First-principles data

trigonal TaNbW₂C₂ in P3m1, #156 by PBEsol → c33 525.8 GPa, c44 151.0 GPa, ħω_p (directional average) 5.635 eV, ab-plane unscreened plasma frequency 5.431 eV, c-axis unscreened plasma energy 6.021 eV, orientation-averaged ρλ product 11.01 10⁻¹⁶ Ω m²